Simulation summary

monoclinic Sr2Mg2Zn [C2/c, no. 15] by r²SCAN → heat of formation -0.09 eV atom⁻¹
Rb2NaNpO4 [P2/m] by r²SCAN → heat of formation -2.44 eV atom⁻¹
RbAgPtCl6 [P312] by r2SCAN+rVV10 → heat of formation -1.05 eV atom⁻¹
LaYRh2Ga2 [P-3m1] by r²SCAN → heat of formation -0.86 eV atom⁻¹
orthorhombic SrLaCuSi3 [Fmmm, no. 69] by r²SCAN → heat of formation -0.65 eV atom⁻¹
trigonal KMgInCl6 [P-31c, no. 163] by r2SCAN+rVV10 → heat of formation -1.93 eV atom⁻¹
cubic NaTl2IrCl6 [Fm-3m, no. 225] by r2SCAN+rVV10 → heat of formation -1.22 eV atom⁻¹
tetragonal MgMnSi4O10 [P4/ncc, no. 130] by r2SCAN+U → heat of formation -2.94 eV atom⁻¹
KLiICl [P3m1] by r2SCAN+rVV10 → heat of formation -1.82 eV atom⁻¹
trigonal Ag2FeScO4 [P-3m1, no. 164] by r2SCAN+U → heat of formation -1.86 eV atom⁻¹
monoclinic K2MoO2S2 [C2/c, no. 15] by r2SCAN+rVV10 → heat of formation -1.72 eV atom⁻¹
monoclinic PdP2O6 [C2/c, no. 15] by r²SCAN → heat of formation -1.84 eV atom⁻¹
Mg6PtAu12 [R-3] by r²SCAN → heat of formation -0.43 eV atom⁻¹
orthorhombic Nd2Ir3Ge5 [Ibam, no. 72] by r²SCAN → heat of formation -0.81 eV atom⁻¹
monoclinic NbP4O12 [C2/c, no. 15] by r²SCAN → heat of formation -2.30 eV atom⁻¹
orthorhombic Sr2Ir5B4 [Fmmm, no. 69] by r²SCAN → heat of formation -0.65 eV atom⁻¹
monoclinic Cs3Rb2NaBr6 [C2/m, no. 12] by r2SCAN+rVV10 → heat of formation -1.94 eV atom⁻¹
hexagonal Sc3ZnAl3Ge2 [P-62m, no. 189] by r²SCAN → heat of formation -0.62 eV atom⁻¹
triclinic CaCoP2O7 [P-1, no. 2] by r2SCAN+U → heat of formation -2.62 eV atom⁻¹
rhombohedral Sr3Cu2Ga7 [R-3m, no. 166] by r²SCAN → heat of formation -0.38 eV atom⁻¹
monoclinic SnTaSe2 [C2, no. 5] by r²SCAN → heat of formation -0.61 eV atom⁻¹
orthorhombic BaHgSnS4 [Pnn2, no. 34] by r2SCAN+rVV10 → heat of formation -1.05 eV atom⁻¹
trigonal LaSb2O6 [P-31m, no. 162] by r²SCAN → heat of formation -2.08 eV atom⁻¹
Ta2CoB2 [Immm] by r²SCAN → heat of formation -0.69 eV atom⁻¹